compound	space group	system	theory	remark	hole effective mass (harmonic mean over directions) [m₀]
LiNbO3-type lithium metatantalate	-	-	DFT-PBEsol	doubtful	1.802
InGaSTe	Ima2	-	MGGAC	-	0.307
C13H10N4Se5	#5	-	HLE16	doubtful: the cells may differ in a second way, such as a distortion that only some of them made, so their differences needn't come from the stated change	1.492
AuBiCs2	#63	+3% (100) biaxial strain	hybrid DFT (HSE06)	doubtful	1.262